Calculated properties

crystal & symmetry & system & theory & remark & electron affinity (EA) [eV] \\
\hline
(10-11)-oriented rhombohedral NaNdS2 surface & R-3m & top layer a half layer of Na, then S, from the bulk band edges & r2SCAN & 4f levels left out & 2.86 \\
Ga3AlSb4 & P-43m & (100) surface, ending in half a plane of Ga over 2 Sb, from the bulk band edges & r2SCAN+rVV10 & - & 3.84 \\